Calculated properties

IrRu5 (P-62m, hexagonal), (10-10) slab, 16.2 Å thick film by PET-OMat-S (machine-learned potential) → surface energy σ 3.26 J m-2
RuHfSi (Pnma, orthorhombic), (1 0 0) slab, 9.5 Å thick film by BLYP (remark: doubtful: it includes the strain energy of another functional's geometry) → surface energy σ 2.13 J m-2
ZnPt4Sc5 (P4/mmm, tetragonal), (1 1 0) slab, 9.4 Å thick film by r2SCAN → surface energy σ 1.33 J m-2
AuInSb (P3m1), (11-20) surface, 6.1 Å film by HSE06 (remark: doubtful: it includes the strain energy of another functional's geometry) → surface energy σ 0.44 J m-2
InZnF6 (R-3, rhombohedral), (11-20) slab, 13.2 Å thick film by r²SCAN+rVV10+SOC (remark: doubtful: it includes the strain energy of another functional's geometry) → surface energy σ 0.72 J m-2
Al3InAs2Sb2 (P3m1, trigonal), (11-20) slab, 6.4 Å thick film by PBEsol → surface energy σ 0.52 J m-2
Fe4NbTi (P-3m1, trigonal), (10-10) slab, 4.0 Å thick film by PBEsol (remark: doubtful) → surface energy σ 3.07 J m-2
Ni5Ti3 (P4/mmm, tetragonal), (1 1 0) slab, 8.7 Å thick film by SevenNet-l3i5 (machine-learned potential) → surface energy σ 1.33 J m-2
Hf5N4 (I4/m, tetragonal), (1 0 0) slab, 3.5 Å thick film by r2SCAN → surface energy σ 2.28 J m-2
NbCo (Pnma), (001) surface, 10.0 Å film by HSE06 (remark: doubtful: it includes the strain energy of another functional's geometry) → surface energy σ 2.56 J m-2
Ag2SrSbAs (P4/nmm, tetragonal), (1 0 0) slab, 6.9 Å thick film by PBEsol → surface energy σ 0.67 J m-2
CuAgGeSe3 (Cc, monoclinic), (0 1 0) slab, 18.1 Å thick film by HISS (remark: doubtful: it includes the strain energy of another functional's geometry) → surface energy σ 0.33 J m-2
Sn4MgTe5 (R-3m, rhombohedral), (11-20) slab, 6.6 Å thick film by PBEsol → surface energy σ 0.47 J m-2
AlCu2 (P-3m1, trigonal), (10-10) slab, 14.2 Å thick film by r²SCAN+D3(BJ)-ATM (remark: doubtful: the cells may differ in a second way, such as a distortion that only some of them made, so their differences needn't come from the stated change) → surface energy σ 1.92 J m-2
Al2HfSc4 (R-3m, rhombohedral), (10-11) slab, 8.2 Å thick film by MS0 (remark: doubtful: it includes the strain energy of another functional's geometry) → surface energy σ 1.49 J m-2
Ni3CoRu2 (P3m1, trigonal), (11-20) slab, 6.5 Å thick film by PBEsol → surface energy σ 2.88 J m-2